Calculated properties

gas-phase oxidative addition of H₂S to Rh(Me-amd)(CO) to give RhH(Me-amd)(SH)(CO), Me-amd: N,N'-dimethylacetamidinate by ωB97M-V//ωB97X-D3(BJ) => Eckart tunneling factor at the highest transition state (100 °C) 1, Eckart tunneling factor at the highest transition state (200 °C) 1, Eckart tunneling factor at the highest transition state (300 °C) 1, Eckart tunneling factor at the highest transition state (400 °C) 1